DFT results

Task: estimate the r2SCAN result for Si diffusion by exchange with a vacancy in AlTa$_{2}$C (P6$_{3}$/mmc) (substitutional on the Al site, paired with V_Al) (remark: this method missed its lab check).
Answer: diffusion activation energy at constant vacancy concentration 0.51 eV

Task: estimate the r²SCAN+rVV10 result for the etch step *TaOCl + *Cl → TaOCl2(g) (the Ta is an adatom, and takes Cl from the terrace) on Ta(110) with a terrace Cl density of 3.3 per nm² (1.23 nm² surface cell) (remark: not checked against measurements; the open-shell product is less sure).
Answer: reaction energy to the separated products 5.62 eV, E$_{des}$(product) 4.95 eV and energy to desorb the gaseous product from its lowest-energy adsorbed form found 5.03 eV

Task: estimate the HISS result for interstitial H near the interface of nitrided SiO2 on Si(110) (0.5 Å into a-SiO$_{2}$ from interface 1, 1 N neighbours at q = +1, 1 Si neighbours at q = -1, E$_{F}$ = E$_{VBM}$(Si), vs. H$_{2}$ molecules) (remark: one site in one model; the H stays a proton, with its electrons on the stack's own atoms; not checked against measurements).
Answer: formation energy (q = 0) 1.22 eV

Q: What does PBEsol on HSE06 geometries give for interstitial H (charge -1; 3.8 Å into the amorphous SiO2 from the interface; nearest its centre are H at 0.0 Å, Si at 1.5 Å and O at 2.5 Å) in a stack of all-amorphous Al$_{2}$O$_{3}$-on-SiO$_{2}$ stack (remark: atoms' shifts narrowly missed their lab check; one small model of the interface; atoms move off their sites)?
A: The initial-state Si 2p binding energy shift due to the defect, for a single atom 1.5 Å from the defect centre is -1.43 eV, the defect-induced ΔE$_{B}$(O 1s) (initial state, averaged over 2 atoms 2.5 Å from the defect center) is -0.93 eV, the initial-state O 1s binding energy shift due to the defect, for a single atom 2.6 Å from the defect centre is -0.88 eV, the initial-state O 1s binding energy shift due to the defect, for a single atom 2.9 Å from the defect centre is -0.20 eV, the initial-state O 1s binding energy shift due to the defect, for a single atom 3.0 Å from the defect centre is -0.60 eV and the initial-state O 1s binding energy shift due to the defect, for a single atom 3.2 Å from the defect centre is -0.20 eV.

Task: estimate the HSE06 result for interstitial H in amorphous In-Sn-Zn oxide (In:Sn:Zn = 3:1:2) (remark: a learned potential made the glass; not checked against measurements; the RPA puts such levels lower in energy).
Answer: std. dev. over samples of the (+1/-1) CTL (lowest-energy site per charge state, hydride sites only at charge -1) 0.08 eV

Task: estimate the optB86b-vdW result for a single PtS$_{2}$ sheet on a polar monolayer Ga$_{2}$Te$_{3}$ substrate of the α-In$_{2}$Se$_{3}$ structure type (30°-twisted 2×2-on-√3×√3 heterostructure, misfit strain in the polar layer, its tetrahedral side in contact, its dipole directed toward PtS$_{2}$) (remark: not checked against measurements; rough, as the gap is nearly or fully closed).
Answer: energy of the valence band top measured from the vacuum level above -4.793 eV and conduction band edge E$_{c}$ relative to the vacuum level on the upper side -4.774 eV

Task: estimate the HSE06 on r²SCAN geometries result for an O atom (bonded to 1 Ga and 3 Zn; 3.40 Å from the defect) at an O vacancy (charge 0; the missing O was bonded to 4 Zn; nearest metals Zn at 1.6 Å, Zn at 1.7 Å, Zn at 1.9 Å, Zn at 2.4 Å and Zn at 3.1 Å) in amorphous Ga-Zn oxide (Ga:Zn = 1:5) (remark: such values missed their lab check; a learned potential made the glass).
Answer: ¹⁷O quadrupole coupling C_Q (eQV_zz/h) 5.17 MHz

Task: estimate the RPBE//r²SCAN+rVV10 result for the reaction AsH3(g) + Cl* → AsH2* + HCl(g) (exchange with a surface group; the molecule's H atom bonds to the surface group's Cl atom, and the rest of the molecule stays on the surface) at a surface Ga atom on otherwise clean GaP(001)-2×4 with mixed dimers (a neighbouring P bears H, 2.36 nm² cell) (remark: not checked against measurements; includes a rearrangement of the surface; that state lies past the path's highest saddle).
Answer: E(pre-reaction complex) − E(surface) − E(gas-phase reactant) -0.21 eV

Q: What does LAK with a full core hole on r²SCAN geometries give for an O atom (neighbours Ga at 1.88 Å (which has 4 O), In at 2.10 Å (6 O), In at 2.25 Å (5 O), Zn at 2.44 Å (5 O); 3.33 Å from the defect) at an O vacancy (charge +2; the missing O was bonded to 3 In and 1 Ga; nearest metals Ga at 2.0 Å, In at 2.3 Å, In at 2.4 Å, In at 2.9 Å and In at 3.5 Å) in non-crystalline In–Ga–Zn oxide with [In]:[Ga]:[Zn] = 10:1:1 (broadening width 1 eV, energies corrected to reproduce the experimental peak in ZnO) (remark: such values missed their lab check; a learned potential made the glass; includes a lasting rearrangement of the glass)?
A: The E$_{onset}$ (O K-edge, σ = 0.25 Mb) is 531.71 eV, the intensity-weighted mean energy of the O K-edge absorption (528–548 eV) is 538.15 eV, the location of the 1st of 3 maxima in the O K-edge absorption cross-section is 533.7 eV, the E$_{peak}$ (O K-edge XAS, 2nd of 3 peaks) is 535.0 eV and the oxygen K-edge NEXAFS peak position (3rd peak out of 3) is 537.3 eV.

Q: What does transition-state theory on HSE06//r²SCAN+rVV10 with r²SCAN+rVV10's prefactor give for a lone Sb adatom on the H-terminated 4H-SiC(0001) surface, one H per top-layer Si (remark: the same calculation in r2SCAN+rVV10 missed its lab check on barriers; it may desorb before it hops; it has partly or wholly broken a bond of the surface)?
A: The single-path hopping rate in the most favourable direction at 25 °C is 2.2e-15 s⁻¹, the single-path hopping rate in the most favourable direction at 100 °C is 1e-09 s⁻¹, the single-path hopping rate in the most favourable direction at 250 °C is 0.0031 s⁻¹ and the single-path hopping rate in the most favourable direction at 400 °C is 12 s⁻¹.

Task: estimate the RPBE//rev-vdW-DF2 result for the reaction Ti(CH3)Cl3* → Ti(CH2)Cl3* + H* on Al-terminated γ-TiAl(110) precovered with 8.8 Cl per nm² (surface cell area 1.37 nm²) (remark: the surface itself rearranges; the layer rearranges into a lower form than its reference; an adsorbed state may be short-lived; the layer has a lower arrangement that the search missed; counts from the reactant's rearranged layer; the search may have missed a lower arrangement of the layer; may include a further rebuilding of the surface; the layer is metastable; the reactant is unbound in this method, so this means little).
Answer: E$_{a}$ from the adsorbed reactant 2.01 eV

Q: What does PBEsol on rescaled r²SCAN geometries give for the Cu-Cu pair (Cu on Ru's site) in Ru (P6$_{3}$/mmc) (96-atom host supercell) (remark: not checked against measurements; only an order of magnitude, with no vibrational entropy)?
A: The log₁₀ K$_{eq}$ for the pairing reaction X + Y ⇌ XY at 100 °C (dilute limit, concentrations normalized per host atom) is 3.8 and the log₁₀ K$_{eq}$ for the pairing reaction X + Y ⇌ XY at 400 °C (dilute limit, concentrations normalized per host atom) is 2.4.

Q: What does TASK on r²SCAN+rVV10 geometries give for a shorted capacitor of polar (Pca21) Hf0.5Zr0.5O2 (001) between N-ended NbN(111) electrodes (8 cation planes thick, ordered alloy, rock-salt NbN strained to fit the film, abrupt single-domain model, polarization counted from cubic fluorite) (remark: the same calculation in r2SCAN+rVV10 missed its lab check; an electrode reconstructed; includes any change in the interface's bonding)?
A: The Φ$_{n}$(P away from electrode) − Φ$_{n}$(P toward electrode) is -1.93 eV.

Task: estimate the HISS + one-dimensional multiphonon theory with HSE06 coupling result for P$_\text{N}$–Al$_\text{Ga}$ in GaN (spin magnetic moments of 1 and 0 μB in charge states +1 and 0, respectively) (remark: the pair isn't bound at some charges; from an extrapolated curve; near or past the s-wave limit, so it only shows fast capture; such values missed their lab check badly, and real capture can be far faster).
Answer: direct nonradiative multiphonon hole capture cross section at T = 300 K, initial charge state 0 7.8e-14 cm²

Task: estimate the r2SCAN result for an O atom (bonded to 3 Ga; 3.14 Å from the defect) at interstitial H (charge +1; as a hydroxyl; nearest metals Ga at 2.4 Å, Ga at 2.5 Å, Ga at 3.0 Å, Ga at 3.1 Å and Ga at 3.2 Å) in amorphous Ga$_{2}$O$_{3}$ (a-Ga$_{2}$O$_{3}$) (remark: such values missed their lab check; a learned potential made the glass).
Answer: ¹⁷O quadrupole coupling C_Q (eQV_zz/h) 6.06 MHz and η (EFG) 0.13

Task: estimate the PBEsol result for AlN (F-43m) (in shear on (111) along [-1-12], other stresses relaxed) (remark: the same calculation in r2SCAN missed its lab check; in r2SCAN an instability sets in before the peak).
Answer: ideal shear strength (first maximum of the true stress) 32.6 GPa